B1WC gives Hg2GeSiAs4 (No. 82) a volume of 24.1 Å³/atom.

HISS predicts that Ti4RuPd (No. 123) has a volume of 15.3 Å³/atom.

DFT (PBEsol) gives CsCl-type H4NF (sheared by +4.5% between the [110] and [001] axes) a calculated E_g^dir of 6.611 eV.

r2SCAN meta-GGA gives AgCuSc2S4 (No. 121) a Debye temperature from elastic constants of 227.5 K.